Calculated properties

AM05 predicts that MgYZr2C (P4/mmm) has a ΔEf of -0.27 eV per atom. r2SCAN predicts that Mg₂Pb₂S₃Se (R3m, no. 160) has a ΔEf of -1.00 eV per atom. OFR2 gives PtAl₄Si (R3̄m, no. 166) a ΔEf of -0.46 eV per atom. LDA predicts that MgHg3SeTe3 (R3m) has a ΔEf of -0.31 eV per atom. r2SCAN predicts that Ti₈Mo₂NiPd (I4/mmm, no. 139) has a ΔEf of -0.18 eV per atom. PET-OMAD-S (machine-learned potential) predicts that MgZnS2 (I-42d) has a ΔEf of -1.12 eV per atom. AM05 gives CdAg2SnS4 (I-4) (remark: doubtful: it includes the strain energy of another functional's geometry) a ΔEf of -0.31 eV per atom. In the lab, CdAg2SnS4 (phase not stated) shows a formation enthalpy of -383.3 kJ/mol (298 K). HSE06 gives In₂GaBi₃ (I4̄m2, no. 119) (remark: doubtful: it includes the strain energy of another functional's geometry) a ΔEf of -0.05 eV per atom. r2SCAN predicts that FrCsAgTlCl₆ (F4̄3m, no. 216) has a ΔEf of -1.48 eV per atom. PBEsol gives Ti₂W₂C₃ (C2/m, no. 12) a ΔEf of -0.61 eV per atom. PET-OMat-S (machine-learned potential) gives Li₂PbGeS₄ (I4̄2m, no. 121) a ΔEf of -0.83 eV per atom. revTPSS gives Nb2MnRu (Fm-3m) a ΔEf of -0.12 eV per atom. MS0 gives Pb₃Hf₂TiO₉ (P3m1, no. 156) (remark: doubtful: it includes the strain energy of another functional's geometry) a ΔEf of -2.59 eV per atom. r2SCAN+D3(BJ) gives AgHg₂InSe₄ (I4̄2m, no. 121) a ΔEf of -0.37 eV per atom. MS-PBEl gives MgZnCdHgSe₄ (I4̄, no. 82) a ΔEf of -0.67 eV per atom. r2SCAN+rVV10 predicts that CuPt₃Al₈ (Pm3̄m, no. 221) has a ΔEf of -0.74 eV per atom. HSE06 gives LuAlNb₂O₈ (Cm, no. 8) a ΔEf of -3.00 eV per atom. PBEsol predicts that LiCaZrAu (F-43m) has a ΔEf of -0.15 eV per atom. PET-OMat-S+D3(BJ) (machine-learned potential) predicts that Ga8P3As4Sb (Pm) has a ΔEf of -0.28 eV per atom. PBEsol gives HfAlSe (P4/nmm) a ΔEf of -0.80 eV per atom. r2SCAN predicts that In₄PNSb₂ (Amm2, no. 38) has a ΔEf of 0.00 eV per atom. PBEsol predicts that MgZnTe2 (Pmc21) has a ΔEf of -0.59 eV per atom. r2SCAN+rVV10+SOC predicts that SiGe₇ (I4̄2m, no. 121) has a ΔEf of 0.00 eV per atom. r2SCAN predicts that Ti3Ni2Au3 (P-62m) has a ΔEf of -0.46 eV per atom. HSE06 gives YRhNi (Imma, no. 74) (remark: doubtful: it includes the strain energy of another functional's geometry) a ΔEf of -0.63 eV per atom. r2SCAN gives SrSeO₄ (I4₁/amd, no. 141) a ΔEf of -1.83 eV per atom. Measurements on SrSeO4 (P21/c) find a formation enthalpy of -1143 kJ/mol (298 K). PBEsol gives YBi₃O₂S₄ (Cm, no. 8) a ΔEf of -1.16 eV per atom. PBEsol gives La2Lu3ZrGa4 (C222) a ΔEf of -0.43 eV per atom. MACE-MPA-0 (machine-learned potential) predicts that HfTiMo₆ (Cmmm, no. 65) has a ΔEf of -0.07 eV per atom. r2SCAN gives RbKAuAs (P21/m) a ΔEf of -0.62 eV per atom. MS2 gives Sr₂PdSe (R3̄m, no. 166) (remark: doubtful: it includes the strain energy of another functional's geometry) a ΔEf of -1.17 eV per atom. PBEsol predicts that chalcopyrite AgAlS2 (I-42d) has a ΔEf of -0.77 eV per atom.